{"compound": "amorphous SiO2 with 4.1 OH/nm²", "system": "bis(ethylcyclopentadienyl)ruthenium adsorbed on a full inhibitor layer of (3-aminopropyl)triethoxysilane (bound by APTES + H* → SiC7H18NO2* + C2H6O; 1.4 per nm²), 1.45 nm² periodic slab model", "method": "r²SCAN+rVV10", "remark": "one patch of a glass that a learned potential made; the slab has a lower form", "nearest molecule-to-inhibitor H-H distance [Å]": 2.18, "vertical distance of the precursor's Ru above the undisturbed layer's highest heavy atom [Å]": 1.0, "net charge of the adsorbed molecule by Bader charge analysis [e]": 0.01}
{"compound": "defect complex of Mg_Ga and H near the interface of amorphous Al2O3 on amorphous InGaZnO4", "system": "2.3 Å into the a-InGaZnO4 from interface 1", "method": "r2SCAN meta-GGA", "remark": "one site in one model; a metastable level in HSE06; includes a wider rearrangement of the stack; the same calculation in HSE06 missed its lab check", "E_t − E_v (+2/+1), a-InGaZnO4 [eV]": 0.82}
{"compound": "I occupying a single Ru vacancy in CsCl-type RuSi, 4.2 Å below the mixed Ru–Si termination of the (110) surface", "method": "rev-vdW-DF2", "remark": "this method missed its lab check on pure metals", "substitution energy of I for Ru (I referenced to gas-phase HI minus ½ H2, Ru to solid Ru) [eV]": 7.19}
{"compound": "hydrogen interstitial defect in a-In-Zn-O, In/Zn = 1/5", "system": "S3 (150-atom structural model)", "method": "DD-PBE0", "remark": "a learned potential made the glass; not checked against measurements", "conduction band minimum minus the (+1/-1) transition level from the lowest formation energy over sites in each charge state (only the hydride included for -1) [eV]": -0.36, "(+1/-1) charge transition level below the conduction band minimum, between the most stable site of each charge state [eV]": -0.16}
{"compound": "amorphous In-Zn oxide (In:Zn = 1:2)", "system": "O vacancy (charge +1; the missing O was bonded to 2 In and 2 Zn; nearest metals In at 1.8 Å, Zn at 2.0 Å, In at 2.6 Å, Zn at 3.0 Å and Zn at 3.0 Å)", "method": "LAK on r²SCAN geometries", "remark": "not checked against measurements; a learned potential made the glass; this form is never the stable one in HSE06", "overall ESR hyperfine broadening from In, Ga and H nuclei (standard deviation σ) [mT]": 287.3, "residual In, Ga and H hyperfine-induced ESR width without the dominant nucleus (SD of the full spectrum about its centre) [mT]": 4.7, "spin delocalization (participation ratio, fraction of the ~160-atom cell)": 0.055}
{"compound": "B20 RhSi", "space_group": "P213, #198", "system": "J ⟂ [100] within the (001) surface plane, single crystal, Fuchs-Sondheimer-type diffuse surfaces with p = 0", "method": "r²SCAN + a Boltzmann size-effect model", "remark": "not checked against measurements; its bulk resistivity comes from a calculation that missed its lab check; leaves out conduction by topological surface states", "resistivity at 295 K for a film thickness of 5 nm [μΩ-cm]": 146, "resistivity at 295 K for a film thickness of 10 nm [μΩ-cm]": 111, "resistivity at 295 K for a film thickness of 20 nm [μΩ-cm]": 88.8}
{"compound": "clean copper (111) surface", "system": "ordered monolayer of the phosphonic acid C12H27O3P (R-PO(OH)2 → RPO3H* + ½ H2, R = dodecyl), 3.64 × 10¹⁴ molecules/cm², 1 per cell", "method": "r²SCAN+rVV10 on rev-vdW-DF2 geometries", "remark": "not checked against measurements", "average reaction energy per adsorbate (uncoated surface and gas as reference, negative = favourable) [eV]": -2.59, "bare-substrate work function [eV]": 4.95}
{"compound": "gaseous Ir(O)H2", "system": "name: dihydridooxoiridium", "method": "CCSD(T)//ωB97X-D3(BJ)", "remark": "not checked against measurements", "vertical ionization potential [eV]": 9.71, "IE_ad [eV]": 9.10, "VEA [eV]": 2.05, "adiabatic electron affinity EA_ad [eV]": 2.29, "negative-ion vertical detachment energy [eV]": 2.42}
{"compound": "H* + Ta(CH3)3Cl2* → CH4* + Ta(CH3)2Cl2* on Al-terminated Al3Ta(110)", "method": "rev-vdW-DF2", "remark": "this method missed its lab check; an adsorbed state has a lower form, perhaps behind a barrier; a lower minimum lies just before the saddle", "E_TS − E_IS, with the reactants adsorbed separately as the initial state [eV]": 0.12}
{"compound": "GaAs", "system": "lead-for-gallium substitution (Pb_Ga), in the q = +1 charge state", "method": "DFT (PBEsol)", "remark": "from a small supercell, whose images affect the defect strongly", "Pb-As bond length (4 nearest As atoms) [Å]": 2.67, "force constant k of the Pb–As stretch (4 nearest As atoms) [eV/Å²]": 6.3}
{"compound": "solid Sn(C9H18NO)(hmds) (C9H18NO has SMILES CC(C)(C)N=C([O-])C(C)(C)C)", "system": "molecular crystal, space group P21/c, 4 formula units per primitive cell", "method": "PBE0-D4//rev-vdW-DF2", "remark": "the same calculation in rev-vdW-DF2 missed its lab check on differences between like compounds", "electronic energy change on sublimation (no vibrational terms) [kJ/mol]": 107.2, "molar enthalpy of sublimation at T = 298 K, taken as the electronic sublimation energy minus 2RT [kJ/mol]": 102.3, "D4 contribution to ΔE_sub (static) [kJ/mol]": 125.6}
{"compound": "[Ba(C2H4O7P2)(H2O)6]²⁻(aq)", "system": "distorted capped square antiprismatic, singlet, ligand bound by 3 phosphoryl O, protonated at alcohol O; ligand, in any protonation state: 1-hydroxyethane-1,1-diphosphonate", "method": "B3LYP-D4/C-PCM with no outer waters", "shortest bond length from Ba to the ligand's phosphoryl O [Å]": 2.670, "longest bond length from Ba to the ligand's phosphoryl O [Å]": 2.970, "shortest Ba–O(water) distance [Å]": 2.850, "longest Ba–O(H2O) bond [Å]": 2.945}
{"compound": "HF-treated amorphous InGaZnO4 (bare before treatment, 6.0 HF/nm² adsorbed)", "system": "in-plane supercell area: 1.16 nm2", "method": "r²SCAN+rVV10", "remark": "a rebuilt layer, which a real surface needn't reach; one patch of a glass that a learned potential made", "mean q_Bader(O) before modification, lifted surface O bonded to 1 added H atoms [e]": -1.27, "final mean Bader charge on lifted surface O with 1 bonds to added H [e]": -1.23, "d_avg of uncleaved oxygen–zinc back bonds before the surface is modified (surface O subsequently raised and coordinated by 1 added H) [Å]": 1.866, "⟨d(O–Zn)⟩ after modification (unbroken back bonds, lifted surface O bound to 1 added H) [Å]": 1.891}
{"compound": "an isolated pair of neutral Be and Sc atoms", "system": "lowest electronic state found, positive if the Sc end is positive", "method": "scalar-relativistic r²SCAN", "dipole moment function μ(R) at R = 1.3 Å [D]": 4.64, "dipole moment function μ(R) at R = 1.4 Å [D]": 4.31, "dipole moment function μ(R) at R = 1.5 Å [D]": 4.10, "dipole moment function μ(R) at R = 1.6 Å [D]": 3.54, "dipole moment function μ(R) at R = 1.8 Å [D]": 3.11, "dipole moment function μ(R) at R = 2 Å [D]": 1.66}
{"compound": "CH2CCHC(CH2)O adsorbed on the ScSi (010) face terminated by scandium and silicon (c axis shortest, b axis longest)", "method": "r²SCAN+rVV10//rev-vdW-DF2", "remark": "the same calculation in rev-vdW-DF2 missed its lab check", "energy of formation from CH4(g), H2O(g) and H2(g) [eV]": 4.69}
{"compound": "second transition state in the aqueous cleavage of the Si-Cl bond of Si(OSiH3)2(OH)-Cl (a cluster model of SiO2 with leftover Cl) by water (helped by HF)", "system": "3 further explicit waters, etchant at 1 mol/L, associative path; at this point: Si-Cl breaks and H transfer", "method": "B3LYP-D4/C-PCM", "Si–Cl_LG distance (LG: leaving group) [Å]": 2.621, "modulus of the imaginary frequency ω_i [cm-1]": 73}